Calculated properties

Calculations on gaseous Ga(allyl)Me⁺ (singlet, cation of: (allyl)(methyl)gallium) with ωB97X-D3(BJ) yield a zero-point energy of 2.890 eV.